Compound & Symmetry & Case & Method & Remark & Result \\
\hline
Ag2Zn2Fe(PO4)3 & Cc & temperature: 300 & r2SCAN+U & without scattering by spins & largest eigenvalue of κ$_{lat}$ (r2SCAN+U, phonon BTE, T = 300 K) 1.21 W/mK; orientation-averaged κ$_{ph}$ at 300 K with all elements monoisotopic (Boltzmann transport, r2SCAN with a Hubbard U correction) 1.10 W/mK; BTE-calculated LTC along the a axis at 300 K using r2SCAN+U 1.19 W/mK; r2SCAN+U phonon thermal conductivity in the b direction at 300 K from the Boltzmann transport equation 0.90 W/mK; κ$_{ph}$ ∥ c (300 K, BTE, r2SCAN with Hubbard U) 1.20 W/mK \\
pyrochlore Lu$_2$Mn$_2$O$_7$ & - & temperature: 300 & r2SCAN+U & without scattering by spins & largest eigenvalue of κ$_{lat}$ (r2SCAN+U, phonon BTE, T = 300 K) 4.47 W/mK; orientation-averaged κ$_{ph}$ at 300 K with all elements monoisotopic (Boltzmann transport, r2SCAN with a Hubbard U correction) 4.47 W/mK; BTE-calculated LTC along the a axis at 300 K using r2SCAN+U 4.47 W/mK; r2SCAN+U phonon thermal conductivity in the b direction at 300 K from the Boltzmann transport equation 4.47 W/mK; κ$_{ph}$ ∥ c (300 K, BTE, r2SCAN with Hubbard U) 4.47 W/mK \\
BaMoO4 & P21/c & temperature: 300 & r2SCAN+U & - & largest eigenvalue of κ$_{lat}$ (r2SCAN+U, phonon BTE, T = 300 K) 0.88 W/mK; orientation-averaged κ$_{ph}$ at 300 K with all elements monoisotopic (Boltzmann transport, r2SCAN with a Hubbard U correction) 0.77 W/mK; four-phonon scattering fraction for heat-carrying modes at 300 K from the Boltzmann transport equation with r2SCAN+U 19.6 %; thermal-conductivity-weighted median phonon mean free path Λ$_{50}$ at 300 K (Boltzmann transport, r2SCAN with Hubbard U) 2.7 nm; BTE-calculated LTC along the a axis at 300 K using r2SCAN+U 0.59 W/mK; r2SCAN+U phonon thermal conductivity in the b direction at 300 K from the Boltzmann transport equation 0.88 W/mK \\
γ-Ni$_2$SiO$_4$ & - & temperature: 300 & r2SCAN+U & without scattering by spins & largest eigenvalue of κ$_{lat}$ (r2SCAN+U, phonon BTE, T = 300 K) 28.15 W/mK; orientation-averaged κ$_{ph}$ at 300 K with all elements monoisotopic (Boltzmann transport, r2SCAN with a Hubbard U correction) 28.90 W/mK; BTE-calculated LTC along the a axis at 300 K using r2SCAN+U 28.15 W/mK; r2SCAN+U phonon thermal conductivity in the b direction at 300 K from the Boltzmann transport equation 28.15 W/mK; κ$_{ph}$ ∥ c (300 K, BTE, r2SCAN with Hubbard U) 28.15 W/mK \\